Simulation summary

[r2SCAN] cubic spinel zinc aluminum sulfide(111) slab, terminated by half a layer of Al over S: surface energy = 0.72 J/m2
[r2SCAN+rVV10] SrLaAgSeS2 (Cmcm), (001) surface, ending in half a plane of SrAgSe over S: surface energy = 0.68 J/m2
[r2SCAN] cubic Laves phase PuRh2(110) slab, terminated by half a layer of PuRh over Rh, PuRh, Rh, PuRh, Rh, PuRh and Rh: surface energy = 1.78 J/m2
[r2SCAN] CoIr3 (C2/m), (111) surface, ending in CoIr3 over CoIr3: surface energy = 2.41 J/m2
[r2SCAN] BaCaMgF6 (P-31c), (10-10) surface, ending in Ca (out of CaMg) over 2 F, 2 F, Mg (out of CaMg) and 2 F: surface energy = 0.74 J/m2
[r2SCAN] La2OSeF2(10-17) slab (#166), terminated by F over O: surface energy = 0.64 J/m2
[r2SCAN] SmCuSi(10-10) slab (#194), terminated by half a layer of Sm over CuSi: surface energy = 1.78 J/m2
[r2SCAN] omega-phase titanium(10-11) slab, terminated by Ti over Ti and Ti: surface energy = 2.20 J/m2; vs measured: Ti (phase not stated): mean surface energy 1.7 J/m² (high temperature, printed temperature unit doubtful)
[r2SCAN] A15 V3Si (Pm-3n), (111) surface, ending in half a plane of V over Si: surface energy = 2.62 J/m2
[r2SCAN] Ca2FePtO6(010) slab (#14), terminated by 2 O over Ca: surface energy = 1.21 J/m2
[r2SCAN] Cr2AlB2(110) slab (#65), terminated by half a layer of Al over B: surface energy = 3.21 J/m2
[r2SCAN] Sc4Pd2AuZn(10-11) slab (#166), terminated by half a layer of Zn over Sc: surface energy = 1.45 J/m2